According to BEEF-vdW, trigonal RbLiGeF6 (space group P312) has a second-order elastic constant C33 of 40.78 GPa, a second-order elastic constant C44 of 13.04 GPa, a ν_H of 0.303, a v_L (polycrystal) of 3.739 km s⁻¹, an aggregate shear-wave velocity V_S of 1.987 km s⁻¹ and a Debye temperature from elastic constants of 259.8 K. According to AM05, CsLi2Cl3 (space group P-4m2) (on the lattice of CsLi2Br3) has a second-order elastic constant C33 of 16.46 GPa, a second-order elastic constant C44 of 5.62 GPa, a ν_H of 0.222, a v_L (polycrystal) of 2.728 km s⁻¹, an aggregate shear-wave velocity V_S of 1.631 km s⁻¹ and a Debye temperature from elastic constants of 171.2 K. According to HSE06, CaCo2Ga2 (space group I4/mmm) has a second-order elastic constant C33 of 111.5 GPa, a second-order elastic constant C44 of 32.43 GPa, a ν_H of 0.253, a v_L (polycrystal) of 4.962 km s⁻¹, an aggregate shear-wave velocity V_S of 2.852 km s⁻¹ and a Debye temperature from elastic constants of 370.0 K. At the PBEsol level, beta-RbCuC2 shows a second-order elastic constant C33 of 331.4 GPa, a second-order elastic constant C44 of 1.56 GPa and a ν_H of 0.296. According to r2SCAN, ZrNiPdSi2 (space group I-4m2) has a second-order elastic constant C33 of 292.2 GPa, a second-order elastic constant C44 of 84.42 GPa, a ν_H of 0.316, a v_L (polycrystal) of 6.256 km s⁻¹, an aggregate shear-wave velocity V_S of 3.245 km s⁻¹ and a Debye temperature from elastic constants of 441.4 K. At the PBEsol level, ScIn3C3 (space group P63/mmc) shows a second-order elastic constant C33 of 181.0 GPa, a second-order elastic constant C44 of 72.04 GPa, a ν_H of 0.254, a v_L (polycrystal) of 5.793 km s⁻¹, an aggregate shear-wave velocity V_S of 3.329 km s⁻¹ and a Debye temperature from elastic constants of 444.8 K. According to PBEsol, tetragonal intermetallic Rh3NiAl4 (space group P4/mmm) has a second-order elastic constant C33 of 257.5 GPa, a second-order elastic constant C44 of 119.4 GPa, a ν_H of 0.307, a v_L (polycrystal) of 6.457 km s⁻¹, an aggregate shear-wave velocity V_S of 3.409 km s⁻¹ and a Debye temperature from elastic constants of 485.0 K. At the PBEsol level, VSiP (space group P4/nmm) (on the lattice of TaSiP) shows a second-order elastic constant C33 of 234.7 GPa, a second-order elastic constant C44 of 62.09 GPa, a ν_H of 0.148, a v_L (polycrystal) of 7.165 km s⁻¹, an aggregate shear-wave velocity V_S of 4.607 km s⁻¹ and a Debye temperature from elastic constants of 613.0 K. At the PBEsol level, Zr4MoC4 (space group I4/m) shows a second-order elastic constant C33 of 434.8 GPa, a second-order elastic constant C44 of 114.5 GPa, a ν_H of 0.223, a v_L (polycrystal) of 7.578 km s⁻¹, an aggregate shear-wave velocity V_S of 4.527 km s⁻¹ and a Debye temperature from elastic constants of 628.9 K. According to HSE06, tetragonal intermetallic TaZr4W5 (space group P4/mmm) has a second-order elastic constant C33 of 227.7 GPa, a second-order elastic constant C44 of 50.00 GPa, a ν_H of 0.391, a v_L (polycrystal) of 4.234 km s⁻¹, an aggregate shear-wave velocity V_S of 1.792 km s⁻¹ and a Debye temperature from elastic constants of 229.1 K. At the HSE06 level, tetragonal calcium indium selenide (CaIn2Se4) (space group P-42m) shows a second-order elastic constant C33 of 37.37 GPa, a second-order elastic constant C44 of 5.79 GPa and a ν_H of 0.366. At the r2SCAN+D3(BJ) level, MoSTe (space group P63mc) shows a second-order elastic constant C33 of 62.71 GPa, a second-order elastic constant C44 of 20.94 GPa and a ν_H of 0.209. At the r2SCAN+D3(BJ) level, rhombohedral zirconium disulphide (space group R-3m) shows a second-order elastic constant C33 of 34.97 GPa, a second-order elastic constant C44 of 4.38 GPa and a ν_H of 0.274. At the HSE06 level, MgYRh2Sn2 (space group P-3m1) shows a second-order elastic constant C33 of 119.6 GPa, a second-order elastic constant C44 of 49.41 GPa, a ν_H of 0.301, a v_L (polycrystal) of 4.502 km s⁻¹, an aggregate shear-wave velocity V_S of 2.401 km s⁻¹ and a Debye temperature from elastic constants of 294.5 K. At the HSE06 level, tetragonal intermetallic Pt5Sn2 (space group P4/mmm) shows a second-order elastic constant C33 of 243.4 GPa, a second-order elastic constant C44 of 89.23 GPa, a ν_H of 0.345, a v_L (polycrystal) of 4.154 km s⁻¹, an aggregate shear-wave velocity V_S of 2.022 km s⁻¹ and a Debye temperature from elastic constants of 260.9 K. At the r2SCAN level, tetragonal intermetallic Hf5Fe4Au (space group P4/mmm) shows a second-order elastic constant C33 of 287.7 GPa, a second-order elastic constant C44 of 71.07 GPa, a ν_H of 0.301, a v_L (polycrystal) of 4.541 km s⁻¹, an aggregate shear-wave velocity V_S of 2.421 km s⁻¹ and a Debye temperature from elastic constants of 319.3 K.